Calculated properties

According to HSE06-D3(BJ)//r²SCAN+rVV10, the reaction Si3H8(g) + H* → SiH3* + Si2H6(g) (exchange with a surface group; the molecule's Si atom gives one of its own H atoms to the leaving group, and takes the surface's) at a surface Si atom on H-covered Si(110) (periodic surface cell, 1.25 nm²) (remark: not checked against measurements) has an activation barrier, largest rise from a minimum to a saddle of 1.82 eV and a ΔE‡_rev, largest rise from a minimum to a saddle of 1.86 eV. According to HSE06-D3(BJ)//r²SCAN+rVV10 with a CCSD(T) cluster correction, the etch step (*N)SiF3 + HF(g) + HF(g) → *NH + HF(g) + SiF4(g) (HF breaking the last Si-N back bond, with a second HF as the proton's relay; once the site has reacted with 2 HF; the site also has a dative bond to *NH2) on amorphous Si3N4 surface terminated with 4.3 NH2 and 4.3 NH per nm² (initial d(Si–F) = 1.61, 1.61 and 1.63 Å, d(Si–N) = 1.73 and 2.15 Å at the reacting Si, 1.73 Å bond cleaved, 1.16 nm² supercell) (remark: r2SCAN+rVV10 missed its lab check on barriers; a barrierless path may exist; a higher saddle may lie on the way; its edge-sharing tetrahedra may be unusually reactive; one patch of a glass that a learned potential made; one site of one small amorphous model; the relay never takes the proton; the saddle covers only part of the step; the surface is metastable, as it has a lower form) has an activation barrier relative to the adsorbed reactants of 1.64 eV, a TS energy relative to isolated reactants of 0.31 eV and a reverse barrier from an intermediate of 1.88 eV. At the r²SCAN+rVV10 level, the etch step (*Ge)3Ge(OH) + H2O(g) + NH3(g) → (*Ge)2Ge(OH)2 + *GeH + NH3(g) (H2O breaking the Ge-Ge back bond, with NH3 as the proton's relay) on Ge(111) with a monolayer of H (one on each outermost Ge atom) (supercell cross-section 1.25 nm²) (remark: this method missed its lab check on barriers) shows an activation barrier relative to the adsorbed reactants of 2.44 eV, a TS energy relative to isolated reactants of 1.52 eV and an Ea,rev (from adsorbed products) of 1.07 eV. According to RPBE//r²SCAN+rVV10, the etch step (*O)SiCl3 + HCl(g) + H2O(g) → *OH + H2O(g) + SiCl4(g) (HCl breaking the last Si-O back bond, with H2O as the proton's relay; once the site has reacted with 2 HCl) on α-cristobalite SiO2(101) with 4.9 Cl per nm² (1.63 nm² cell) (remark: r2SCAN+rVV10 missed its lab check on barriers) has an activation barrier relative to the adsorbed reactants of 2.08 eV, a TS energy relative to isolated reactants of 2.26 eV, an Ea,rev (from adsorbed products) of 2.77 eV and an overall activation barrier including desorption (largest uphill energy difference from any state to a later one) of 2.26 eV.